DFT results

CHGNet 0.3.0 (machine-learned potential) run on half-Heusler ScNiSb finished: mean atomic volume = 19 A^3/atom
PBEsol run on ZnCo2S4 (space group Fd-3m) finished: calculated minimum direct energy gap = 0.705 eV